At the TM level, ScZrNi2 in Fm-3m, No. 225 (on the lattice of ScZrRu2) shows a net magnetic moment μ of 0.00 Bohr magnetons per atom.
At the DFT-HSE06 level, TiW2C2 in Immm, No. 71 shows a wavenumber of the lowest-lying optical phonon at the Brillouin zone centre (negative if imaginary) of 163.8 cm^-1.
At the revTPSS level, Cu2In4SbPSe4 in C222, No. 21 (remark: doubtful: it includes the strain energy of another functional's geometry) shows an E_form of -0.23 eV per atom.
At the HLE16 level, MgZnGeO4 in Imma shows an orientationally averaged electronic relative permittivity εr,∞ of 3.204 and a directionally averaged long-wavelength refractive index of 1.790.
According to DFT-r2SCAN, eta-AuSn4 in Ccce, No. 68 (-3% uniaxial strain along [100]) has a wavenumber of the lowest-lying optical phonon at the Brillouin zone centre (negative if imaginary) of 36.27 cm^-1.
According to DFT-PBEsol, Cd3In2GaP3Se3 in Cm (at 3 GPa) has a volume of 24.5 Å³/atom.
At the PET-OMat-S (machine-learned potential) level, Pb3SnSeTe3 in P4/mmm, No. 123 shows a volume of 33.5 Å³/atom.
According to PET-OMat-S (machine-learned potential), CdNi2AuN in P4/mmm, No. 123 has an E_form of 0.17 eV per atom.
According to MACE-MPA-0 (machine-learned potential), YIr2Al3 in P6/mmm, No. 191 (remark: without LO-TO splitting) has a highest optical phonon frequency at Γ of 365 cm^-1.
At the DFT-r2SCAN level, Ga6N2P2SbAs in P1, No. 1 shows a volume of 18.4 Å³/atom.
According to DFT-PBEsol, BaMnGe in P4/nmm, No. 129 (-3% biaxial strain in the (100) plane) has a calculated energy gap of 0.00 eV.
At the WC level, Rb2KTeH in P4/mmm, No. 123 shows an orientationally averaged effective hole mass (harmonic average) of 0.721 m₀, a shear modulus (VRH average) of 11.18 GPa, a Young's modulus (Voigt–Reuss–Hill average) of 26.92 GPa, a stiffness matrix element C11 of 34.35 GPa and a stiffness matrix element C12 of 3.41 GPa.
According to DFT-HSE06, TaW3Mo4 in Pmmm, No. 47 (+1.5% biaxial strain in the (100) plane) (remark: without LO-TO splitting) has a highest optical phonon frequency at Γ of 258 cm^-1.
At the DFT-PBEsol level, In2OTe2 in I41md, No. 109 shows a volume of 38.9 Å³/atom.
At the PET-MAD-S 1.6 (machine-learned potential) level, CsIrS2 in P-3m1, No. 164 (remark: without LO-TO splitting) shows a highest optical phonon frequency at Γ of 323 cm^-1.
At the SevenNet-0 (machine-learned potential) level, Nb8Mn in I4/mmm, No. 139 shows a wavenumber of the lowest-lying optical phonon at the Brillouin zone centre (negative if imaginary) of 66.81 cm^-1.
According to rVV10, Se2S in C2, No. 5 (remark: doubtful: it relaxed to a cell whose proportions differ from the given one's by over 8%) has a volume of 25.8 Å³/atom.
At the SCAN+rVV10 level, GaAl5P5As in Cm, No. 8 (-2% biaxial strain in the (001) plane) shows a volume of 20.1 Å³/atom.
According to WC, La2YAlO6 in R-3, No. 148 has a volume of 12.9 Å³/atom.
According to DFT-r2SCAN, Hf2Nb2CN3 in P-3m1, No. 164 has an E_form of -1.32 eV per atom.
At the r²SCAN+D3(BJ) level, Zr3S2Se4 in R3 shows a wavenumber of the lowest-lying optical phonon at the Brillouin zone centre (negative if imaginary) of 65.61 cm^-1.
At the DFT-r2SCAN level, HfAuAl in F-43m shows an effective mass of electrons of 0.38 m₀.
According to MS0, BeHg3S4 in I-42m, No. 121 has an effective mass of electrons of 0.10 m₀.
At the DFT-PBEsol level, Ga2Al2PAs3 in Fmm2 (+1.5% biaxial strain in the (001) plane) shows a wavenumber of the lowest-lying optical phonon at the Brillouin zone centre (negative if imaginary) of 87.88 cm^-1.